DFT results

rev-vdW-DF2 predicts that pentane-2,4-dionate on the Mo(110) surface (1.75 nm² cell, acac: acetylacetonate) has a φ (coverage 0.6 nm⁻²) of 4.44 eV, a mean atoms-in-molecules (Bader) net charge per adsorbate at 0.6 per square nanometre of -1.59 e, a φ (coverage 1.1 nm⁻²) of 4.14 eV, a mean atoms-in-molecules (Bader) net charge per adsorbate at 1.1 per square nanometre of -1.62 e, a φ (coverage 1.7 nm⁻²) of 3.88 eV and a mean atoms-in-molecules (Bader) net charge per adsorbate at 1.7 per square nanometre of -1.64 e. ωB97X-D3(BJ) predicts that the transition state of the gas-phase ligand exchange Ir(Me-amd)(CO)2 + BH3 → IrH(CO)2 + BH2N(C(CH3)(NCH3))(CH3) (singlet path, step 1 of 2; Me-amd: N,N'-dimethylacetamidinate) has a B–N separation for the bond created by the reaction of 1.62 Å and a bond order (Mayer) of the B–N bond formed on going from reactants to products of 0.66. PBEsol on rescaled RPBE geometries predicts that the C–vacancy complex in nickel (Ni) in Fm-3m, No. 225 (ferromagnetic) (remark: not checked against measurements) has a log₁₀ c_v for 50% C trapping at 100 °C (c_v in vacancies per host atom) of -2.6, a log₁₀ c_v for 50% C trapping at 400 °C (c_v in vacancies per host atom) of -1.8 and a log₁₀ c_v for 50% C trapping at 800 °C (c_v in vacancies per host atom) of -1.5. optB88-vdW//rev-vdW-DF2 predicts that Al(CH3CH(CH2)CH3)3Br* → Al(CH3CH(CH2)CH3)2Br* + CH3CH(CH2)CH3* on the Al/Sc-terminated Al3Sc(111) surface (remark: this method puts whole depositions too far uphill) has an energy change of the surface reaction, each species adsorbed on its own of -0.50 eV. LAK on r2SCAN geometries predicts that an O atom (bonded to 3 In; to 3 In and 1 Zn without the defect; 2.66 Å from the defect) at an O vacancy holding one H (charge +1; as H on metal; the missing O was bonded to 2 In and 2 Zn; nearest metals Zn at 1.9 Å, In at 2.1 Å, In at 2.9 Å, Zn at 3.1 Å and Ga at 3.1 Å) in amorphous InGaZnO_x (In/Ga/Zn molar ratio 3/1/2) (remark: such values missed their lab check; a learned potential made the glass; the sign means little, as η is near 1) has a nuclear quadrupole coupling constant C_Q of ¹⁷O of -3.42 MHz. r2SCAN+rVV10 gives vacancy-compensated La-doped Pca2₁ Hf0.5Zr0.5O2, La on 6.25% of cation sites and vacancies on 1.56% of O sites ((001) film at -1% biaxial strain, one quasi-random Hf15Zr15La2O63 cell, single domain, axis 1 the long one and 3 along the polarization as counted from fluorite) (remark: not checked against measurements) a stiffness coefficient C44 of 89 GPa, a stiffness coefficient C55 of 86 GPa and a stiffness coefficient C66 of 123 GPa. r²SCAN gives P on C's site next to interstitial O in 4H-SiC in P63mc (4H polytype, charge -1, Cs symmetry, further mode above the host's phonon bands: the highest of 2, largest on a C with 4 Si as neighbours) (remark: the structure may be metastable in r2SCAN) a harm. freq. of 984 cm⁻¹. HSE predicts that an interstitial B atom in m-hafnium dioxide (remark: a lower state may be missing; a further charge may be stable; this method missed its lab check) has a most positive thermodynamically stable charge state of 3 e and a lowest stable charge state of -1 e.